Computed values

* Hg₄MgSTe₄ (Imm2), -3% uniaxial strain along [001]: HISS average volume per atom 31.8 Å3/atom
* Mo3Rh2Pt (P3m1): DFT-LDA D(E) averaged from about 0.2 eV below to about 0.2 eV above E_F 1.028 states/eV per atom